Ge5SeS4 (C2/m, No. 12) by DFT (r2SCAN) → density 4.68 g/cm³, energy above competing phases 156 meV/atom, cohesive energy 3.51 eV/atom
Re2CaO8 (P-3m1, No. 164) by r2SCAN+rVV10 → density 5.29 g/cm³, energy above competing phases -132 meV/atom, cohesive energy 5.89 eV/atom [lab value: Re2CaO8 (phase not stated): density = 4.94 g/cm³]
IrNi3La4 (P-3m1, No. 164) by DFT (r2SCAN) → density 7.20 g/cm³, energy above competing phases 22 meV/atom, cohesive energy 5.00 eV/atom, states at Fermi level 0.85 per eV per atom
Ta2ZrN (P4/nmm, No. 129) by DFT (r2SCAN) → density 12.59 g/cm³, energy above competing phases 36 meV/atom, cohesive energy 7.54 eV/atom, states at Fermi level 0.62 per eV per atom
Ba2SnSe3F2 (Pnma) by r2SCAN+rVV10 → density 5.48 g/cm³, energy above competing phases -55 meV/atom, cohesive energy 4.66 eV/atom
Hf4Pb2C3 (R-3m) by DFT (r2SCAN) → density 12.26 g/cm³, energy above competing phases 51 meV/atom, cohesive energy 6.77 eV/atom, states at Fermi level 0.48 per eV per atom
MoAs2S (P-1, No. 2) by DFT (r2SCAN) → density 5.60 g/cm³, cohesive energy 4.02 eV/atom, states at Fermi level 0.148 per eV per atom
Ni14ScSi (P4/mmm, No. 123) by DFT (r2SCAN) → density 8.47 g/cm³, energy above competing phases 72 meV/atom, cohesive energy 4.76 eV/atom, states at Fermi level 1.17 per eV per atom
AlZr2N (Pmmn, No. 59) by DFT (r2SCAN) → density 5.83 g/cm³, energy above competing phases 50 meV/atom, cohesive energy 6.15 eV/atom, states at Fermi level 0.36 per eV per atom
AlBiO3 (Pcca, No. 54) by DFT (r2SCAN) → density 7.07 g/cm³, cohesive energy 5.15 eV/atom [lab value: AlBiO3 (perovskite, R3c): density = 8.201 g/cm³ (from unit-cell volume)]
Al2Ni9O12 (C2/m, No. 12) by r2SCAN+U → density 6.08 g/cm³, energy above competing phases 47 meV/atom
Ru2LaSi2 (I4/mmm, No. 139) by r2SCAN+rVV10 → density 7.46 g/cm³, energy above competing phases -107 meV/atom, cohesive energy 6.39 eV/atom, states at Fermi level 0.38 per eV per atom
Cs2La2AsS2 (R-3m) by r2SCAN+rVV10 → density 4.19 g/cm³, energy above competing phases 24 meV/atom, cohesive energy 4.51 eV/atom, states at Fermi level 0.33 per eV per atom
MoWO6 (P21/m, No. 11) by r2SCAN+U+rVV10 → density 6.36 g/cm³, energy above competing phases 53 meV/atom
Hg2Hf4Sc2LiB12 (P-3m1, No. 164) by DFT (r2SCAN) → density 9.21 g/cm³, energy above competing phases 158 meV/atom, cohesive energy 6.02 eV/atom, states at Fermi level 0.28 per eV per atom
Ga8Pt8Ta7Hf (F-43m, No. 216) by DFT (r2SCAN) → density 13.45 g/cm³, energy above competing phases 25 meV/atom, cohesive energy 6.14 eV/atom, states at Fermi level 0.59 per eV per atom